Calculated properties

## MnIr (112) [P4/mmm] deposited on SiS<sub>2</sub> (010) [Ibam]
r2SCAN+rVV10 results
remark: this method failed a lab check: work of separation
work of separation: 1.32 J/m²

## hcp yttrium (space group P6<sub>3</sub>/mmc)
DFT-r2SCAN results
density: 4.38 g/cm³
energy above competing phases: 0 meV/atom
cohesive energy: 4.12 eV/atom
states at Fermi level: 0.86 per eV per atom
measured: density = 4.472 g/cm³ (293 K), cohesive energy = 424.7 kJ/mol (enthalpy of sublimation)

## CaSi on top of InAlAs<sub>2</sub> (110)
DFT-r2SCAN results
interface energy: -0.797 J/m²

## FeSi (110) [P2<sub>1</sub>3]/Cu<sub>2</sub>O (110) [Pn-3m] heterojunction
r2SCAN+rVV10 with HSE06 band edges results
valence offset (film less substrate): 0.114 eV
conduction offset (film less substrate): -0.383 eV